DFT results

Q: What does PET-OMat-S (machine-learned potential) give for VSiC2 in P63mc?
A: The volume is 11.1 Å³/atom.

Task: estimate the r²SCAN result for Cu2Al3 in P-3m1 (+1.6% biaxial strain in the (0001) plane, other dimensions held).
Answer: density of states within about 0.2 eV of the Fermi energy 0.229 states/eV per atom, strain energy per atom 6.823 meV/atom and half-trace of the in-plane stress tensor (compression negative) 4.439 GPa

Task: estimate the GGA-PBE result for a sheet of ScSbSe2Te.
Answer: computed band gap 1.18 eV

Task: estimate the HSE06@PBE result for ZnCdTe2 in P-4m2.
Answer: computed smallest valence-to-conduction band gap at the same k-point 1.576 eV